vdW-DF-C09 gives a neutral vacant P site (Va_P) (next to 3 Fe and 6 Mn) in hexagonal FeMnP (27-atom cell, chemical potentials of the pure elements) (remark: doubtful: it includes the strain energy of another functional's geometry) a defect formation energy of 3.83 eV.
r2SCAN gives a neutral Cd-on-Pb antisite (site 2 of 2) in Pb3Cd2S5 (C2/m) (30-atom cell, from the pure elements) a defect formation energy of -0.03 eV.
GAM predicts that a neutral vacant vanadium site (Va_V) (next to 3 S and 3 Se) in VWS₃Se (P3m1, trigonal) (36-atom cell, chemical potentials of the pure elements) (remark: doubtful: it includes the strain energy of another functional's geometry) has a defect formation energy of 2.85 eV.
PET-OMat-S (machine-learned potential) predicts that a neutral Nb antisite on the Ru site (Nb_Ru) (13-fold site) in Ru₃NbSi₂ (P4/mmm, tetragonal) (24-atom cell, chemical potentials of the pure elements) has a defect formation energy of 1.57 eV.
r2SCAN gives a neutral Ta-on-Mo antisite in Ta2MoSi2C5 (P3m1) (40-atom cell, from the pure elements) a defect formation energy of -1.08 eV.
r2SCAN+rVV10 gives a neutral Ni vacancy (site 1 of 2) in Ni2AuCu (I-4m2) (32-atom cell, from the pure elements) (remark: doubtful: it includes the strain energy of another functional's geometry) a defect formation energy of 0.73 eV.
PBEsol gives a neutral Ga vacancy (site 2 of 4) in Ga4AlAsSb4 (Cm) (30-atom cell, from the pure elements) a defect formation energy of 2.27 eV.
HSE06 gives neutral N at an interstitial site (Nᵢ) in Al₂CuNb (P4/mmm, tetragonal) (32-atom cell, chemical potentials of the pure elements) (remark: doubtful: it includes the strain energy of another functional's geometry) a defect formation energy of 0.44 eV.
HSE06 gives a neutral Ti-on-Pd antisite in TiNbPdZn (P4mm) (32-atom cell, from the pure elements) (remark: doubtful: it includes the strain energy of another functional's geometry) a defect formation energy of 1.87 eV.
r2SCAN gives a neutral Ag vacancy (site 7 of 7) in Ag14GaSn (Amm2) (32-atom cell, from the pure elements) a defect formation energy of 0.67 eV.
r2SCAN+D3(BJ)+SOC predicts that neutral H at an interstitial site (Hᵢ) in MoTi₄C₄N (R3̄m, rhombohedral) (40-atom cell, chemical potentials of the pure elements) has a defect formation energy of 1.24 eV.
PBEsol gives a neutral vacant O site (Va_O) (site 1 of 2) in VTi₂O₆ (P4₂/mnm, tetragonal) (36-atom cell, chemical potentials of the pure elements) a defect formation energy of 3.72 eV.
r2SCAN predicts that a neutral Cu interstitial in RbCa2Cl5 (Immm) (32-atom cell, from the pure elements) has a defect formation energy of 3.59 eV.
MACE-MPA-0 (machine-learned potential) gives the neutral N self-interstitial (Nᵢ) in Mo₃Zr₃N₄ (R32, rhombohedral) (40-atom cell, chemical potentials of the pure elements) a defect formation energy of -0.98 eV.
SevenNet-l3i5+D3(BJ) (machine-learned potential) predicts that a neutral vacant Se site (Va_Se) (site 3 of 5) in Zn₆MgSe₅Te₂ (R3m, rhombohedral) (42-atom cell, chemical potentials of the pure elements) has a defect formation energy of 3.83 eV.
PBEsol predicts that a neutral vacant In site (Va_In) (site 3 of 5) in In₁₂MgCa₃ (P4/mmm, tetragonal) (32-atom cell, chemical potentials of the pure elements) (remark: doubtful) has a defect formation energy of 0.74 eV.
HSE06 predicts that a neutral vacant In site (Va_In) in InHg₂AgSe₄ (I4̄2m, tetragonal) (32-atom cell, chemical potentials of the pure elements) (remark: doubtful: it includes the strain energy of another functional's geometry) has a defect formation energy of 4.59 eV.
PBEsol predicts that a neutral Se vacancy in Rb3TaS2Se2 (Fmm2) (32-atom cell, from the pure elements) has a defect formation energy of 3.88 eV.
r2SCAN gives a neutral Ga antisite on the As site (Ga_As) (site 3 of 3) in Al₂Ga₄As₃Sb₃ (P3m1, trigonal) (36-atom cell, chemical potentials of the pure elements) (remark: doubtful) a defect formation energy of 2.55 eV.
PET-OMAD-S (machine-learned potential) gives a neutral W antisite on the Rh site (W_Rh) (site 2 of 2) in ordered W₀.₅Mo₀.₅Rh (Pmm2, orthorhombic) (32-atom cell, chemical potentials of the pure elements) a defect formation energy of 1.52 eV.
PBEsol gives a neutral vacant Si site (Va_Si) (site 4 of 4) in ordered Ge₀.₁₂₅Si₀.₈₇₅ (P2/c, monoclinic) (32-atom host supercell, Si-rich regime) a defect formation energy of 3.49 eV.
OFR2 predicts that a neutral Hf antisite on the Sn site (Hf_Sn) (site 1 of 3) in Sn₃HfS₄Se₄ (P3m1, trigonal) (36-atom cell, chemical potentials of the pure elements) (remark: doubtful: it includes the strain energy of another functional's geometry) has a defect formation energy of -2.93 eV.
PBEsol gives a neutral Si vacancy in ZrPdSi (Pnma) (24-atom cell, from the pure elements) a defect formation energy of 3.65 eV.
r2SCAN gives a neutral vacant C site (Va_C) (site 2 of 5) in MoTiZr₃C₅ (Cm, monoclinic) (30-atom cell, chemical potentials of the pure elements) a defect formation energy of 1.09 eV.